First-principles data

rev-vdW-DF2 gives the band of the rock of CH2 bonded to C and N (mixed with the rock of CH2 bonded to two C; the highest in wavenumber of 4 such; one mode per cell) at the reacting site after the step O-H* + SiMe3(NC4H8) → O-SiMe2(NC4H8)* + CH4 on hydroxylated (101) face of α-cristobalite SiO<sub>2</sub> with 4.9 OH nm⁻² present as single silanols (1.6 nm² cell) (remark: not checked against measurements; the product may have lower forms) an IR band intensity per simulation cell (electric field along the surface normal) of 19 km/mol.